When HfN8Si5 (No. 6) is calculated with GFN1-xTB (tight binding), the atomic volume is 12.0 Å3/atom.

We ran HSE06@PBE on SnGe2Si3N8 (C2/m) (+2.4% uniaxial strain along [100]) and found that its calculated electronic band gap is 2.26 eV.

We ran PBE on ordered Sn0.5Ge0.5C3 (No. 111) and found that its mh* (harmonic average over directions) is 0.420 mₑ, its modulus of rigidity (Hill average) is 166.2 GPa, its VRH Young's modulus is 398.1 GPa, its elastic stiffness constant C11 is 361.9 GPa and its elastic stiffness constant C12 is 131.2 GPa.

We ran r²SCAN on Hf3N6NbTi2 (No. 38) and found that its calculated electronic band gap is 0.00 eV.